Q: What does DFT-PBE give for ordered Ge<sub>0.875</sub>Sn<sub>0.125</sub> in P3m1 (+3% (0001) biaxial strain, out-of-plane dimension fixed)?
A: The strain energy per atom is 18.06 meV per atom and the ⟨σ<sub>∥</sub>⟩ (tension positive) is 3.644 GPa.

Q: What does PET-OMat-S (machine-learned potential) give for Fe5B2Si in I4/mcm (-1.6% biaxial strain in the (001) plane)?
A: The strain energy per atom is 5.211 meV per atom and the ⟨σ<sub>∥</sub>⟩ (tension positive) is -5.430 GPa.

Q: What does DFT-PBEsol give for In<sub>7</sub>Te<sub>10</sub> in R32 (+2.4% (11-20) biaxial strain, out-of-plane dimension fixed)?
A: The strain energy per atom is 5.047 meV per atom and the ⟨σ<sub>∥</sub>⟩ (tension positive) is 0.865 GPa.

Task: estimate the PBE+D3(BJ) result for In<sub>8</sub>Te<sub>3</sub>Se<sub>3</sub>S<sub>2</sub> in P3m1 (uniaxial strain ∥ [1-100]: +2.4%).
Answer: strain energy per atom 2.609 meV per atom and σ<sub>uniaxial</sub> (tensile > 0) 1.131 GPa

Q: What does DFT-PBE give for ZnIn<sub>2</sub>Se<sub>4</sub> in I-4 (+2% (001) biaxial strain, out-of-plane dimension fixed)?
A: The strain energy per atom is 4.346 meV per atom and the ⟨σ<sub>∥</sub>⟩ (tension positive) is 1.171 GPa.

Task: estimate the SevenNet-l3i5 (machine-learned potential) result for Ni<sub>4</sub>TiSiO<sub>8</sub> in F-43m (+1.6% strain along [001], no Poisson relaxation).
Answer: strain energy per atom 1.910 meV per atom and σ<sub>uniaxial</sub> (tensile > 0) 3.701 GPa

Q: What does PET-OMAD-S (machine-learned potential) give for CdAl<sub>4</sub>O<sub>7</sub> in C2/c (uniaxial strain ∥ [100]: -1.2%)?
A: The strain energy per atom is 0.628 meV per atom and the σ<sub>uniaxial</sub> (tensile > 0) is -1.380 GPa.

Q: What does PET-MAD-S 1.6 (machine-learned potential) give for HfZrO4 in P-4m2 (+1.6% biaxial strain in the (001) plane, other dimensions held)?
A: The strain energy per atom is 10.62 meV per atom and the ⟨σ<sub>∥</sub>⟩ (tension positive) is 9.190 GPa.

Q: What does DFT-PBEsol give for Ta3NbV2N6 in P321 (-1.6% biaxial strain in the (0001) plane)?
A: The strain energy per atom is 12.15 meV per atom and the ⟨σ<sub>∥</sub>⟩ (tension positive) is -11.43 GPa.

Q: What does DFT-PBEsol give for Na<sub>3</sub>Bi<sub>2</sub> in C2/c (uniaxial strain ∥ [100]: -2.4%)?
A: The strain energy per atom is 1.629 meV per atom and the σ<sub>uniaxial</sub> (tensile > 0) is -0.660 GPa.

Q: What does DFT-r2SCAN give for Ni<sub>3</sub>Pb<sub>2</sub>S<sub>2</sub> in R-3m (ε<sub>biax</sub> = -2% in the (0001) plane)?
A: The strain energy per atom is 5.146 meV per atom and the ⟨σ<sub>∥</sub>⟩ (tension positive) is -2.146 GPa.

Q: What does DFT (LDA) give for rock-salt NiO (ε<sub>biax</sub> = -0.75% in the (001) plane) (remark: not the ground state; doubtful)?
A: The strain energy per atom is -1.078 meV per atom and the ⟨σ<sub>∥</sub>⟩ (tension positive) is -2.885 GPa.